AgNb2B6 (P6/mmm) by PBEsol+DMFT => largest lasting moment of a d shell in the paramagnet 0.062 μB, largest instantaneous moment of a d shell 1.681 μB, mass enhancement of the quasiparticles 1.062
alpha-GeTe (R3m), +1% uniaxial deformation along [1-100] by MACE-MPA-0 (machine-learned potential) => energy relative to the unstrained cell 0.389 meV/atom, uniaxial stress, positive in tension 0.431 GPa